Computed values

According to LAK on r2SCAN geometries, an O atom (bonded to 2 In and 1 Zn; 3.30 Å from the defect) at interstitial H (charge -1; as H on metal; nearest metals In at 1.7 Å, Zn at 2.3 Å, Ga at 3.0 Å, In at 3.4 Å and In at 3.4 Å) in amorphous multicomponent oxide with In, Ga and Zn cations in a mole ratio of 2:1:1 (remark: such values missed their lab check; a learned potential made the glass; usually not the lowest form at this charge) has an oxygen-17 quadrupolar coupling C_Q of 4.08 MHz.
According to rev-vdW-DF2, SiH2I2 adsorbed on Si-terminated C54-TiSi2(111) (remark: a pose with a barely broken bond is lower; some starts fell apart, so it may be short-lived) has an adsorption zero-point energy difference, adsorbed minus free state of 0.01 eV, a Bader charge on the adsorbate (net) of 0.00 e, a work function change upon adsorption at one adsorbate per 1.36 nm² of -0.33 eV and a highest harmonic vibrational frequency of the adsorbate of 2185 cm⁻¹.
According to r²SCAN, vacancy-mediated tungsten diffusion in Mo (Im3̄m) (on the Mo sublattice, in a pair with one Mo vacancy) (remark: not checked against measurements) has a migration energy for three-dimensional diffusion of 1.64 eV, a highest saddle-point energy for solute jumps, relative to the most stable solute–vacancy pair of 1.64 eV and a vacancy–solute binding energy, positive for attraction of 0.00 eV.
According to r2SCAN ΔSCF on r2SCAN+rVV10 geometries, an O atom (in Cl3MoO; bonded to Mo, and to Cu of the surface) of reacted MoOCl4 (split into Cl3MoO (on Cu) and Cl (on Cu)) on bare Cu(111) surface (surface coverage 1.14 nm⁻²) (remark: its lab check passed, but had no case like this; other products may be lower) has an O 1s BE (vs. E_F, one-point calibration to experiment) of 530.61 eV.
According to r2SCAN+rVV10, the reaction O-H* + Hf(OtBu)4 → O-Hf(OtBu)3* + tBuOH (first ligand exchange) on hydroxylated monoclinic HfO2(-111), with 2.3 terminal OH and 2.3 bridging OH per nm² (1.31 nm² cell) (remark: this method missed its lab check on barriers; a higher saddle may lie on the way; crowded by its periodic images) has an activation barrier relative to the adsorbed state of 1.17 eV, an E_TS relative to separated reactants of -2.28 eV and an E_a,rev (from adsorbed products) of 0.40 eV.
At the r2SCAN+rVV10//rev-vdW-DF2 level, the dissociation of adsorbed CH₃C(C)C(CH)CH₃ into adsorbed CH₃C(C)CCH₃ and adsorbed CH on the Ru/Si-terminated (110) surface of CsCl-type RuSi (remark: not checked against measurements) shows an energy change of the surface reaction, each species adsorbed on its own of 0.48 eV.
According to scalar-relativistic ωB97M-V, an isolated neutral Ar–Au atom pair (classical trajectories on the repulsive branch of the lowest potential curve found, at the stated c.m. energy) (remark: not checked against measurements) has a cross section for momentum transfer at an energy of 100 eV of 4.37 Å², a cross section for momentum transfer at an energy of 300 eV of 2.72 Å², a cross section for momentum transfer at an energy of 1000 eV of 1.50 Å² and a cross section for momentum transfer at an energy of 3000 eV of 0.772 Å².
According to transition-state theory on r2SCAN+rVV10, the reaction C2F3O2* + H2 → CF3COOH + H* at a full inhibitor layer of CF3COOH (bound by CF3COOH + OH* → C2O2F3* + H2O; 0.7 per nm²) on methylated amorphous SiO₂ with 2.8 × 10¹⁴ Si-CH₃/cm² and 1.4 × 10¹⁴ OH/cm² (SiOCH model) (1.45 nm² slab cell, gas phase at 10 Pa) (remark: this method missed its lab check on layers' densities and losses; one patch of a glass that a learned potential made; the slab may have a lower form) has a log10 of the net rate per site in s⁻¹ at 150 °C, ignoring competing reactions of -19.4, a log10 of the net rate per site in s⁻¹ at 250 °C, ignoring competing reactions of -15.3, a log10 of the net rate per site in s⁻¹ at 350 °C, ignoring competing reactions of -12.5 and a log10 of the net rate per site in s⁻¹ at 450 °C, ignoring competing reactions of -10.5.
According to r2SCAN on r2SCAN+rVV10 geometries, an F atom (in C4F5; bonded to C; F-C 1.32 Å; one of 4 alike) of reacted hexafluorobutadiene (split into C4F5 (on Si) and F (on Si)) on Si(100)-2×1 surface saturated with H–Si–Si–OH dimers, all oriented the same way within a row (surface coverage 0.85 nm⁻²) (remark: other products may be lower) has a ground-state Bader charge of F of -0.66 e, a net Bader charge of the core-ionized fluorine atom, core-hole charge included of 0.07 e, an adsorbate Bader electron gain in the core-hole state (overstates charge transfer) of 0.14 and a highest minus lowest initial-state F 1s core-level shift (CLS) among like atoms of 0.09 eV.
According to r2SCAN+rVV10, a free-standing (112) film of 8 cation layers cut from tetragonal (P42/nmc) ZrO2 (indexed on a 3.6 × 3.6 × 5.2 Å cell, with 1 HF taken up on each face per 37 Å² cell) (remark: not checked against measurements; it may have no barrier to the lower form; only metastable) has a surface energy γ (mean of both faces, relative to the crystal and free HF at 0 K) of 0.70 J/m², an excess energy over the bulk monoclinic (P21/c) polymorph and free HF molecules at 0 K of 262.6 meV per cation, an energy of adsorption on the initially bare film, per HF (negative when energetically favoured) of -2.868 eV and an energy relative to the most stable structure found for this film of 34 meV per cation.
At the r2SCAN-D4//ωB97X-D3(BJ) level, gaseous MeCN (name: acetonitrile) (remark: this method's mean absolute error is over its lab check's limit) shows an ionization energy without geometry relaxation of 12.13 eV.
According to harmonic transition-state theory on RPBE//rev-vdW-DF2, the surface reaction CCHCH(O)CHCHC(ads) + O(ads) → CCHCHC(O)CHC(ads) + OH(ads) on Ru(101̄5) (remark: a much lower path may exist) has a base-10 logarithm of the per-site forward rate constant in s⁻¹ at 200 °C and unit coverages of -7.3, a base-10 logarithm of the per-site forward rate constant in s⁻¹ at 300 °C and unit coverages of -3.7, a base-10 logarithm of the per-site forward rate constant in s⁻¹ at 400 °C and unit coverages of -1.1 and a log10 of the site-normalized backward rate constant in s⁻¹ at unit coverages, 300 °C of -7.5.
At the r²SCAN level, an O atom (neighbours Ga at 1.85 Å (which has 4 O), In at 2.11 Å (5 O), In at 2.12 Å (6 O)) in amorphous InGaZnO4 of low density (4.75 g/cm³) (defect-free, quenched sample 8) (remark: not checked against measurements; a learned potential made the glass) shows an O 1s BE shift (initial state only) vs. mean O BE of the defect-free film of -0.17 eV.
At the rev-vdW-DF2//r2SCAN+rVV10 level, AlMe3 adsorbed on Si0.5Ge0.5(100), with OH on each dimer's Si and H on its Ge, on alternate sides of the row (undissociated, 0.82 molecules/nm²) (remark: not checked against measurements; one random arrangement of the alloy; at best metastable, as a reacted form is lower in r2SCAN+rVV10) shows an adsorption energy with respect to half a free trimethylaluminium dimer of -0.80 eV.
At the r2SCAN+rVV10 level, IL-type (ilmenite) PrScO₃ (no external stress) (remark: not checked against measurements; the ilmenite-type cell's phonons weren't tested) shows an E − E_perovskite of 728.7 meV per formula unit.
According to r2SCAN-D4//ωB97X-D3(BJ), gaseous IrOI (name: iodooxoiridium) (remark: not checked against measurements; a ground state's spin is unsure; probably a little low, as the bonds to iodine come out too short) has a vertical electron affinity (VEA) of 2.39 eV and an anion vertical detachment energy of 2.61 eV.
According to ωB97M-V//r2SCAN+rVV10, C₂H₄ on β-Si₃N₄(0001) with 6.0 F and 6.0 NH per nm² (undissociated, 0.67 molecules/nm²) (remark: not checked against measurements) has a binding energy to the surface (negative if bound) of -0.28 eV.
At the HSEsol level, the complex formed by boron at the magnesium position and a magnesium-site vacancy in MgO (most stable configuration of each charge state) (remark: not checked against measurements) shows an ε(1+/0) − E_v of 0.71 eV, a pressure coefficient of ε(+1/0) − E_V of -25 meV/GPa and a d(E_C − E_T)/dp, +1/0 level of 89 meV/GPa.
According to r2SCAN+rVV10, the reaction OH(surface) + HCl(g) → Cl(surface) + H2O(g) on AlN(10-10), with one OH on each top Al and one H on each top N, after replacing 1.1 OH per nm² by Cl (0.93 nm² cell) (remark: not checked against measurements; the starting surface has a lower form) has a mean reaction energy between zero coverage and this coverage of -0.19 eV.
According to r2SCAN with semicore states, an O atom (bonded to 2 In and 2 Ga at 1.86 to 2.55 Å) in amorphous oxide of In and Ga in the atomic ratio 3:1 (melt-quench model no. 2, without defects) (remark: such values missed their lab check; a learned potential made the glass) has an oxygen-17 quadrupolar coupling C_Q of 4.61 MHz.
According to HSE, O vacancy with added F near the amorphous SiO₂/amorphous InGaZnO₄ interface (model 2) (2.3 Å deep in a-InGaZnO₄, measured from interface 1) (remark: one site in one model; shallow levels aren't counted) has a lowest-formation-energy charge state across the whole amorphous InGaZnO₄ band gap of 1 e.
According to harmonic transition-state theory on rev-vdW-DF2, SiBrCH₃* → SiCH₃* + Br* on the Si-terminated (101̄1) surface of hexagonal MoSi₂ (remark: this method missed its lab check on barriers; the surface itself rearranges; no saddle, as the path falls straight to the products) has a log10 of the rate constant of the forward reaction in s⁻¹ at 200 °C of 12.1, a log10 of the rate constant of the forward reaction in s⁻¹ at 300 °C of 12.1, a log10 of the rate constant of the forward reaction in s⁻¹ at 400 °C of 12.1 and a log10 of the site-normalized backward rate constant in s⁻¹ at unit coverages, 300 °C of 7.2.
At the PBE0-D3(BJ) level, gaseous Rh(EtCp)(CO)2 shows a shortest Rh-C bond length (center to ligand) of 1.846 Å, a max. Rh-C bond length (central atom to ligand) of 2.285 Å, an IAO charge on the central Rh of 0.54 e and a q_Bader(Rh), central atom of 0.47 e.
According to ωB97M-V//ωB97X-D3(BJ), the gas-phase dissociation Ti(SiMe3)Cl3⁻ → TiCl3⁻ + SiMe3 (remark: not checked against measurements) has an energy of dissociation at 0 K of 2.12 eV.